Computed values

When an O atom (bonded to 2 Ga and 1 Zn; 3.18 Å from the defect) at an O vacancy holding one H (charge +1; as H on metal; the missing O was bonded to 2 Ga and 1 Zn; nearest metals Ga at 1.8 Å, Ga at 2.0 Å, Zn at 2.7 Å, Zn at 2.9 Å and Zn at 3.2 Å) in melt-quenched amorphous InGaZnO<sub>4</sub> (quench rate 3 K/ps) is calculated with HSE06 on r2SCAN geometries (remark: such values missed their lab check; a learned potential made the glass), the nuclear quadrupole coupling constant C_Q of ¹⁷O is 4.75 MHz.